First-principles data

| compound | space group | theory | alloy formation enthalpy from the Fm-3m parent compounds TiRu2Si and TiOs2Si [meV atom⁻¹] |
|---|---|---|---|
| cubic Ti2OsRu3Si2 | Pn-3m, No. 224 | GGA-PBEsol | 0.642 |
| TiOsRuSi | F-43m | PET-OMAD-S (machine-learned potential) | -2.635 |